Simulation summary

NbMoCu2Al4 (space group P-4m2) by hybrid DFT (HSE06) -> formation energy from the elements -0.18 eV/atom